PrRh3B in Pm-3m was studied in DFT (r2SCAN) (remark: 4f moments left out; the magnetic order is undecided), where its net magnetization equals 0.12 Bohr magnetons per atom.